Formula  Case  Method  Remark  Result
amorphous InGaZnO4 cooled from the melt at 3 K/ps  Ga atom (bonded to 4 O; to 5 O without the defect; 3.88 Å from the defect) at an O vacancy holding two H (charge +2; as one H on metal and a hydroxyl; the missing O was bonded to 2 In and 1 Ga; nearest metals Ga at 1.9 Å, In at 2.0 Å, In at 2.3 Å, Ga at 3.3 Å and Zn at 3.6 Å)  LAK on r2SCAN geometries  such values missed their lab check; a learned potential made the glass  C_Q(⁷¹Ga) 17.9 MHz
monoclinic hafnia  pair made of substitutional N on the O site and a vacant O site, charge +3, on the O site with 3 Hf at 2.04 to 2.14 Å, atom: O with 1 N at 1.53 Å and 2 Hf at 2.06 to 2.17 Å, 1.5 Å from the defect  HSE06 ΔSCF on r2SCAN geometries  such values missed their lab check  oxygen 1s core-electron binding energy minus its value at the same site in the defect-free lattice 2.13 eV; O 1s core-level binding energy shift relative to the average over O sites in the perfect crystal 1.87 eV